Computed values

crystal; symmetry; method; average volume per atom [Å3/atom]
V₃Ta; Fm3̄m, cubic; r²SCAN; 14.9
Ga₂SbS₄; P4/nnc, tetragonal; r2SCAN+rVV10; 23.4
TlMoHf₂; P4/mmm, tetragonal; r²SCAN; 20.1
AlPtHf; P6̄2m, hexagonal; r²SCAN; 17.3